Calculated properties

compound, space group, case, theory, remark, result
amorphous In-Zn-O with In:Zn = 1:1, -, "O atom (of a hydroxyl; neighbours Zn at 2.07 Å (which has 4 O), Zn at 2.07 Å (4 O), Zn at 2.07 Å (4 O); H at 0.987 Å; 0.99 Å from the defect) at interstitial H (charge +1; as a hydroxyl; nearest metals Zn at 2.3 Å, Zn at 2.3 Å, Zn at 2.6 Å, Zn at 2.9 Å and In at 3.0 Å)", r2SCAN meta-GGA, "such values missed their lab check; a learned potential made the glass; the sign means little, as η is near 1", C_Q(¹⁷O) 5.16 MHz; EFG tensor asymmetry 0.96
3C-SiC, F-43m, "F on C's site, charge +3", HSE06 (partly with r²SCAN force constants) + T-matrix, "not checked against measurements; the defect's scattering is probably a little low; a charged defect's resonance can depend on the cell's size; rough, as a distortion around the defect is nearly unstable", "lowest resonance frequency of phonon scattering from scattering phase shifts, sharp and broad resonances alike 3.7 THz"
amorphous Ga-Zn oxide (Ga:Zn = 1:1), -, "Zn atom (bonded to 4 O; 3.24 Å from the defect) at an O vacancy holding one H (charge +1; as H on metal; the missing O was bonded to 3 Ga; nearest metals Ga at 1.9 Å, Ga at 2.4 Å, Ga at 2.8 Å, Zn at 2.9 Å and Zn at 3.4 Å)", r2SCAN meta-GGA, such values missed their lab check; a learned potential made the glass, nuclear quadrupole coupling constant C_Q of ⁶⁷Zn 29.1 MHz; EFG tensor asymmetry 0.27
amorphous indium silicon oxide (In:Si = 5:1 in atomic ratio) with interstitial hydrogen, -, "sample #5, 155 atoms", DD-PBE0 + transition-state theory with r²SCAN prefactors, "a learned potential made the glass; the activation energy is too high, to judge by measurements on In-Ga-Zn oxides", log10 of the defect diffusion coefficient in cm²/s for charge state +1 at 100 °C -17.1; log10 of the defect diffusion coefficient in cm²/s for charge state +1 at 200 °C -13.8; log10 of the defect diffusion coefficient in cm²/s for charge state +1 at 300 °C -11.6; log10 of the defect diffusion coefficient in cm²/s for charge state +1 at 400 °C -10.1
RuCl4* + AlCl3* -> AlCl4* + RuCl3* on Al/Ru-terminated RuAl (110), -, -, optB88-vdW//rev-vdW-DF2, "the same calculation in rev-vdW-DF2 missed its lab check; close to its periodic image, so may depend on the cell's size; only an estimate, as no saddle converged; further bonds break past the saddle; the top lies below the separated reactants or products", activation energy E_a (reference: reactants adsorbed separately) 0.81 eV
a single Fe adatom on Zn(0001), -, -, r²SCAN+rVV10, -, "adatom–Zn bond length (shortest) at the most stable site 2.42 angstrom; adatom z coordinate at its ground-state site, with the clean surface's topmost atom at z = 0 1.79 angstrom; Bader charge at the lowest-energy site 0.13 e; absolute value of the Hirshfeld-projected spin moment on the adatom, most stable site 3.49 Bohr magnetons"
amorphous In-Zn-O with In:Zn = 2:1, -, "O atom (bonded to 3 In and 1 Zn; 3.22 Å from the defect) at an O vacancy (charge +2; the missing O was bonded to 3 In; nearest metals In at 2.4 Å, In at 2.5 Å, Zn at 2.8 Å, In at 3.2 Å and In at 3.4 Å)", HSE06 on r²SCAN geometries, such values missed their lab check; a learned potential made the glass, C_Q(¹⁷O) -1.17 MHz
carbon interstitial close to the SiO2/Si3N4 interface, -, "1.3 Å into the amorphous SiO2 from interface 2, bonded to 1 N + 1 O + 1 Si at charge +2, bonded to 1 O + 2 Si at charge -2", HSE06 hybrid DFT, one site in one model, "net spin magnetic moment in charge state -1 1 Bohr magnetons; distance from the C atom to its nearest bonded neighbor, O, in the -1 charge state 1.355 angstrom; IAO charge of the C atom, charge state -1 -0.46 e; maximum Hirshfeld spin moment on a single atom (C), charge state -1 0.56 Bohr magnetons"
one V atom on free-standing monolayer 1T-TiS2 with one S vacancy in the upper face, -, where it lands from above, r²SCAN+rVV10, -, atoms-in-molecules (AIM) charge on V 0.91 e; Hirshfeld-partitioned spin magnetization on V 3.05 Bohr magnetons; M_tot 1 Bohr magnetons; d_min(V–S) 2.35 angstrom; d_min(V–Ti) 2.95 angstrom
amorphous-phase Ga2O3, -, "Ga atom (bonded to 5 O; to 4 O without the defect; 3.55 Å from the defect) at an O vacancy with one H 2.9 Å away (charge -1; as H on metal; the missing O was bonded to 3 Ga; the metals nearest to the vacant site are Ga at 1.3 Å, Ga at 1.6 Å, Ga at 2.6 Å, Ga at 3.5 Å and Ga at 3.5 Å)", HSE06 on r²SCAN geometries, such values missed their lab check; a learned potential made the glass; metals trap two of the electrons, quadrupole interaction constant C_Q of the ⁷¹Ga nucleus 32.5 MHz
monoclinic zirconium oxide, -, "O interstitial complexed with substitutional Cl on the O site, q = -2, S = 1/2, 3-fold coordinated O site with a mean Zr–O distance of 2.09 Å, approximate C1 symmetry", HSE06 hybrid DFT, -, total chlorine spin population 0.01 electrons; total oxygen spin population 0.27 electrons; total zirconium spin population 0.71 electrons
PH3 on GaN(10-10) with every top Ga capped by one NH2 and every top N capped by one H, -, "molecular adsorbate, areal density 1.01 nm⁻²", rev-vdW-DF2//r²SCAN+rVV10, not checked against measurements, E_ads (negative for stable adsorption) -0.22 eV